Calculated properties

| Crystal | Space group | Case | Method | Result | lab value |
|---|---|---|---|---|---|
| intermetallic LiMgIrAl | F$\bar{4}$3m | - | r2SCAN | volumetric mass density 7.20 g/cc; E$_{hull}$ (compound itself excluded from the hull) 22 meV per atom; crystal binding energy relative to isolated atoms 4.09 eV atom⁻¹; DOS(E$_{F}$) 0.31 per eV per atom | - |
| sodium iron oxide (Na$_{3}$Fe$_{5}$O$_{9}$) | C2/c | - | r2SCAN+U+rVV10 | volumetric mass density 3.85 g/cc; E$_{hull}$ (compound itself excluded from the hull) 30 meV per atom | - |
| Sr5Ti5O13 | P4/m | - | r2SCAN | volumetric mass density 4.94 g/cc; E$_{hull}$ (compound itself excluded from the hull) 48 meV per atom; crystal binding energy relative to isolated atoms 6.25 eV atom⁻¹; DOS(E$_{F}$) 0.16 per eV per atom | - |
| Sr3Zr2O7 | I4/mmm | - | r2SCAN+rVV10 | volumetric mass density 5.20 g/cc; crystal binding energy relative to isolated atoms 6.66 eV atom⁻¹ | - |
| silver magnesium tin oxide (Ag$_{16}$Mg$_{7}$SnO$_{32}$) | I$\bar{4}$ | - | r2SCAN | volumetric mass density 6.52 g/cc; E$_{hull}$ (compound itself excluded from the hull) 102 meV per atom; crystal binding energy relative to isolated atoms 3.54 eV atom⁻¹; DOS(E$_{F}$) 0.23 per eV per atom | - |
| LiTiIrAl | F-43m | - | r2SCAN | volumetric mass density 8.11 g/cc; E$_{hull}$ (compound itself excluded from the hull) -59 meV per atom; crystal binding energy relative to isolated atoms 5.03 eV atom⁻¹; DOS(E$_{F}$) 0.80 per eV per atom | - |
| intermetallic Cr$_{3}$Ni$_{7}$ | C2/m | - | r2SCAN | volumetric mass density 8.47 g/cc; E$_{hull}$ (compound itself excluded from the hull) 33 meV per atom; crystal binding energy relative to isolated atoms 4.27 eV atom⁻¹; DOS(E$_{F}$) 1.13 per eV per atom | - |
| In$_{3}$AsSe$_{6}$ | P$\bar{1}$ | - | r2SCAN | volumetric mass density 5.24 g/cc; E$_{hull}$ (compound itself excluded from the hull) 38 meV per atom; crystal binding energy relative to isolated atoms 3.04 eV atom⁻¹ | - |
| vacancy-ordered double perovskite cesium hafnium iodide | - | - | r2SCAN | volumetric mass density 4.86 g/cc; E$_{hull}$ (compound itself excluded from the hull) -69 meV per atom; crystal binding energy relative to isolated atoms 3.16 eV atom⁻¹ | - |
| Al$_{7}$BN$_{8}$ | Cm | - | r2SCAN+rVV10 | volumetric mass density 3.31 g/cc; E$_{hull}$ (compound itself excluded from the hull) 131 meV per atom; crystal binding energy relative to isolated atoms 5.94 eV atom⁻¹ | - |
| strontium copper fluoride (SrCu$_{4}$F$_{12}$) | C2/m | - | r2SCAN+U | volumetric mass density 4.24 g/cc; E$_{hull}$ (compound itself excluded from the hull) 22 meV per atom | - |
| Cu$_{2}$PSe$_{3}$ | P2$_{1}$/c | - | r2SCAN+rVV10 | volumetric mass density 5.08 g/cc; E$_{hull}$ (compound itself excluded from the hull) 112 meV per atom; crystal binding energy relative to isolated atoms 3.39 eV atom⁻¹ | - |
| NaGeSbTe3 | P3m1 | - | r2SCAN+rVV10 | volumetric mass density 5.60 g/cc; E$_{hull}$ (compound itself excluded from the hull) 23 meV per atom; crystal binding energy relative to isolated atoms 2.93 eV atom⁻¹ | Ge0.5Na0.5Sb0.5Te1.5 (alloy, cubic, Fm-3m): density 5.64 g/cm³ (X-ray density, metastable, quenched) |
| thortveitite (Sc2Si2O7) | C2/m | no spin | r2SCAN | volumetric mass density 3.39 g/cc; crystal binding energy relative to isolated atoms 6.83 eV atom⁻¹ | Sc2Si2O7 (thortveitite, C2/m): density 3.3 g/cm³ |
| Tl3BS3 | P21/m | - | r2SCAN+rVV10 | volumetric mass density 6.92 g/cc; E$_{hull}$ (compound itself excluded from the hull) -13 meV per atom; crystal binding energy relative to isolated atoms 3.74 eV atom⁻¹ | - |
| silver zinc gallium telluride (AgZnGaTe$_{3}$) | C222 | - | r2SCAN+rVV10 | volumetric mass density 5.88 g/cc; E$_{hull}$ (compound itself excluded from the hull) 22 meV per atom; crystal binding energy relative to isolated atoms 2.92 eV atom⁻¹ | - |
| Li$_{2}$C$_{2}$N$_{8}$·2H$_{2}$O | P$\bar{1}$ | - | r2SCAN+D4 | volumetric mass density 1.73 g/cc; E$_{hull}$ (compound itself excluded from the hull) 184 meV per atom | - |
| niobium tetrafluoride (NbF$_{4}$) | I4/mmm | - | r2SCAN+rVV10 | volumetric mass density 4.29 g/cc; E$_{hull}$ (compound itself excluded from the hull) 20 meV per atom; crystal binding energy relative to isolated atoms 5.29 eV atom⁻¹ | density 4.13 g/cm³ (powder, calculated from measured cell, X-ray diffraction) |
| Y6Al2N | Fm-3m | - | r2SCAN+rVV10 | volumetric mass density 4.56 g/cc; E$_{hull}$ (compound itself excluded from the hull) 75 meV per atom; crystal binding energy relative to isolated atoms 4.91 eV atom⁻¹; DOS(E$_{F}$) 0.82 per eV per atom | - |
| Ba$_{5}$Ca$_{4}$Y$_{4}$Mn$_{4}$O$_{21}$ | I4/m | - | r2SCAN+U | volumetric mass density 5.41 g/cc | - |
| AgGe$_{3}$Te$_{4}$ | Pm | - | r2SCAN | volumetric mass density 6.55 g/cc; crystal binding energy relative to isolated atoms 2.97 eV atom⁻¹; DOS(E$_{F}$) 0.36 per eV per atom | - |
| intermetallic Hf$_{3}$Zr$_{2}$Ga$_{3}$ | P6$_{3}$/mcm | - | r2SCAN | volumetric mass density 9.69 g/cc; E$_{hull}$ (compound itself excluded from the hull) 20 meV per atom; crystal binding energy relative to isolated atoms 5.40 eV atom⁻¹; DOS(E$_{F}$) 0.61 per eV per atom | - |
| scandium magnesium oxide (Sc$_{2}$MgO) | R$\bar{3}$m | - | PBEsol | volumetric mass density 3.21 g/cc; E$_{hull}$ (compound itself excluded from the hull) 26 meV per atom; DOS(E$_{F}$) 0.65 per eV per atom | - |
| NbFeSi2 | Pbam | - | r2SCAN | volumetric mass density 6.49 g/cc; E$_{hull}$ (compound itself excluded from the hull) 31 meV per atom; crystal binding energy relative to isolated atoms 5.59 eV atom⁻¹; DOS(E$_{F}$) 0.50 per eV per atom | - |
| intermetallic NbCuGa$_{2}$ | P4/mmm | - | r2SCAN+rVV10 | volumetric mass density 8.46 g/cc; E$_{hull}$ (compound itself excluded from the hull) 17 meV per atom; crystal binding energy relative to isolated atoms 4.57 eV atom⁻¹; DOS(E$_{F}$) 0.20 per eV per atom | - |
| intermetallic ThFe$_{2}$Co$_{3}$ | Cmmm | - | r2SCAN | volumetric mass density 9.76 g/cc; E$_{hull}$ (compound itself excluded from the hull) 149 meV per atom; crystal binding energy relative to isolated atoms 4.94 eV atom⁻¹; DOS(E$_{F}$) 0.70 per eV per atom | - |
| CaPd2Cu3 | Cmmm | - | r2SCAN | volumetric mass density 7.67 g/cc; crystal binding energy relative to isolated atoms 4.01 eV atom⁻¹; DOS(E$_{F}$) 0.28 per eV per atom | - |
| Cu4Zn5 | P4/mmm | - | r2SCAN+rVV10 | volumetric mass density 8.35 g/cc; crystal binding energy relative to isolated atoms 2.82 eV atom⁻¹; DOS(E$_{F}$) 0.276 per eV per atom | - |
| zirconium titanium nitride (Zr$_{2}$TiN$_{3}$) | Immm | - | r2SCAN | volumetric mass density 6.68 g/cc; E$_{hull}$ (compound itself excluded from the hull) 63 meV per atom; crystal binding energy relative to isolated atoms 6.96 eV atom⁻¹; DOS(E$_{F}$) 0.38 per eV per atom | - |
| TiNb3C4 | Cmmm | - | r2SCAN | volumetric mass density 7.08 g/cc; E$_{hull}$ (compound itself excluded from the hull) 2 meV per atom; crystal binding energy relative to isolated atoms 7.54 eV atom⁻¹; DOS(E$_{F}$) 0.36 per eV per atom | - |
| intermetallic MnZn | Fd$\bar{3}$m | - | r2SCAN | volumetric mass density 7.18 g/cc; E$_{hull}$ (compound itself excluded from the hull) 12 meV per atom; crystal binding energy relative to isolated atoms 2.45 eV atom⁻¹; DOS(E$_{F}$) 0.46 per eV per atom | - |
| clinopyroxene SrMnGe$_{2}$O$_{6}$ | - | - | r2SCAN+U | volumetric mass density 4.87 g/cc; E$_{hull}$ (compound itself excluded from the hull) -19 meV per atom | - |